DFT results

r²SCAN+rVV10 predicts that triclinic C16H15Br3S2 (P-1, No. 2) has a conduction-band density-of-states effective mass of 4.7 m_e, an effective conduction band density of states (300 K) of 2.6e+20 per cm³, an energy distance from the lowest conduction band to the next of 0.01 eV, a hole effective mass of 2.7 m_e, a density of states effective mass of holes of 3.4 m_e and an effective valence band density of states (300 K) of 1.6e+20 per cm³.